First-principles data

- In3AsSb2 in P1, neutral As vacancy, 36-atom cell, from the pure elements: r2SCAN (remark: doubtful: it includes the strain energy of another functional's geometry) formation energy 0.23 eV
- Zr₂TiC₃ in I4/mmm, no. 139, neutral Ti vacancy (V_Ti), 30-atom host supercell, chemical potentials taken from the elemental phases: r2SCAN+SOC (remark: doubtful: it includes the strain energy of another functional's geometry) formation energy 8.74 eV
- ordered Sn₀.₅Ge₀.₅Se₂ in P4̄2c, no. 112, neutral Ge vacancy (V_Ge), 24-atom host supercell, chemical potentials taken from the elemental phases: PBEsol formation energy 1.33 eV
- SnGeSe2 in P21/c: rev-vdW-DF2 enthalpy of formation -0.36 eV/atom
- Ti2MoAu in Fm-3m: r2SCAN near-Fermi-level density of states (DOS, window half-width ≈ 0.4 eV) 0.821 states/eV per atom
- ordered Sr₀.₅Ca₀.₅Ag, film, in (110) orientation,, approximately 11 Å thick, with Mg on the outermost Ca sites: PBEsol average distance from each atom to its closest neighbor 2.940 angstrom, thickness between the outermost atoms 8.282 angstrom, nearest-neighbour separation between a substitutional atom and the host film 2.760 angstrom
- ordered Hg₀.₅Zn₀.₅Se₀.₂₅Te₀.₇₅ in P4̄m2, no. 115, In dopant on a Zn site (In_Zn), 1 out of 8: SevenNet-l3i5 (machine-learned potential) substitution energy E_sub 0.28 eV
- Y₂Au₂Bi in P4/mbm, no. 127: HSE06 near-Fermi-level density of states (DOS, window half-width ≈ 0.2 eV) 0.441 states/eV per atom
- Hf₄Mn₃Ir in Pmmm, no. 47: vdW-DF-cx net magnetization 0.14 Bohr magnetons per atom
- Cs₂LiBi in Cmcm, no. 63: HSE06 theoretical largest energy gap near the Fermi level 1.054 eV, theoretical ε(lowest unoccupied) − ε(highest occupied) 1.054 eV
- AlB2-type ZrB2 in P6/mmm, Ir substituting for Zr, 1 in 8: LDA near-Fermi-level density of states (DOS, window half-width ≈ 0.4 eV) 0.221 states/eV per atom
- Hf5MoN6 in P-62m, (10-10) surface, 4.6 Å film: HSE06 near-Fermi-level density of states (DOS, window half-width ≈ 0.2 eV) 0.510 states/eV per atom
- Cu₂As₂ClF₉ in P1, no. 1, near pair: LDA (remark: not the ground state) total spin moment per cell 0.000 μB, maximum site-projected spin moment 0.000 μB
- AmOCl in P4/nmm, no. 129, I dopant on a Cl site (I_Cl), 1 out of 8: PBEsol total spin moment per cell 48 μB, maximum site-projected spin moment 5.366 μB
- LaZrPd2 in P4/mmm, (110) surface, 4.7 Å film: r2SCAN work function Φ 2.85 eV
- YAg₂Al₂ in P4/nmm, no. 129: N12 near-Fermi-level density of states (DOS, window half-width ≈ 0.2 eV) 0.541 states/eV per atom
- khatyrkite (Al₂Cu), Ti dopant on a Cu site (Ti_Cu), doped with 12.5% titanium: r2SCAN lattice parameter a 6.063 angstrom, lattice constant c 4.854 angstrom, mean dopant-site bond length (CN = 10) 2.625 angstrom, relative change in volume per atom 3.264 %
- Mg2SiO4 in Cmc21, Te substituting for Mg (4-fold site), 1 in 20: MACE-MPA-0 (machine-learned potential) substitution energy E_sub 8.25 eV
- K2NiF4-type Ca₂SiO₄ (001), film thickness 11.6 Å: LDA (remark: doubtful: it includes the strain energy of another functional's geometry) surface formation energy 1.00 J/m²
- ordered Cd₀.₄Hg₀.₂Zn₀.₄Se in R3m, no. 160, Sb dopant on a Se site (Sb_Se) (next to 3 Cd and 1 Zn), 1 out of 20: PBEsol (remark: doubtful: the moment doesn't fit the electron count, so bands are partly filled on this k-mesh) total spin moment per cell 0.630 μB, maximum site-projected spin moment 0.147 μB
- AgCuAl₂Te₄ in I4̄2m, no. 121, Ge dopant on an Al site (Ge_Al), 1 out of 8: r2SCAN lattice parameter a 6.126 angstrom, lattice constant c 12.45 angstrom, mean dopant-site bond length (CN = 4) 2.767 angstrom, relative change in volume per atom 0.796 %
- YScAl₂N₄ (112̄0) in R3m, no. 160, film thickness 6.2 Å: HISS EA 1.77 eV
- Ti₂InN in R3m, no. 160: r2SCAN near-Fermi-level density of states (DOS, window half-width ≈ 0.4 eV) 0.505 states/eV per atom
- Cu₃AsSe₄ in I4̄2m, no. 121, Sb dopant on a Se site (Sb_Se), 1 out of 16: BEEF-vdW near-Fermi-level density of states (DOS, window half-width ≈ 0.4 eV) 0.397 states/eV per atom